Simulation summary

Within r2SCAN, Ag2HfTeO6 [R3, rhombohedral] is found to have an electron effective mass m* of 0.36 m₀.
MnRu2PdCo2 [P4mm, tetragonal] was studied in rVV10 (remark: not the ground state; without LO-TO splitting), where its maximum zone-center phonon frequency (no LO-TO splitting) equals 252 cm-1.
Within vdW-DF-cx, Zr2Ag2In3Sn [Fmmm] is found to have a mean density of states in a window of roughly ±0.2 eV centred on EF of 0.372 states/eV per atom.
TaW7 [P4/mmm, tetragonal] was studied in MS-PBEl, where its mean density of states in a window of roughly ±0.2 eV centred on EF equals 0.345 states/eV per atom.
Within r2SCAN, SrHOF [P63mc, hexagonal] (+4.5% [1-100]/[11-20] shear strain) is found to have a theoretical electronic band gap of 5.31 eV.
Within r2SCAN+SOC, PtAg3 [P63/mmc, hexagonal] (input structure in space group P63/mmc) is found to have a mean density of states in a window of roughly ±0.2 eV centred on EF of 0.290 states/eV per atom and an E − E(I4/mmm) of 130.1 meV atom⁻¹.
Y2AuPd3 [P4mm, tetragonal] (+1% [100] uniaxial strain) was studied in r2SCAN (remark: doubtful), where its mean density of states in a window of roughly ±0.2 eV centred on EF equals 0.383 states/eV per atom.
C4H6N2S3 [P21/c, monoclinic] was studied in HSE06+D3, where its electron effective mass m* equals 2.82 m₀.
Hf4TiAl3 [Fmmm, orthorhombic] (+4.5% (001) biaxial strain, out-of-plane dimension fixed) was studied in TM, where its mean density of states in a window of roughly ±0.2 eV centred on EF equals 1.084 states/eV per atom.
Within optB88-vdW, Hf6Sn2As [P-62m, hexagonal] is found to have a mean density of states in a window of roughly ±0.2 eV centred on EF of 0.399 states/eV per atom.
Within HSE06, CdZn4O5 [Immm] (+4.5% uniaxial strain along [010]) is found to have a theoretical min. direct gap of 1.772 eV.
Within r2SCAN, Pd7Ge [Fm-3m, cubic] is found to have an a-axis lattice constant of 7.810 Å, a ρ_calc of 11.40 g/cm³, an avg. NN distance rNN of 2.761 Å, a shortest Ge–X distance (X in the first shell) of 2.761 Å and a longest Ge–neighbour distance in the first coordination sphere of 2.761 Å.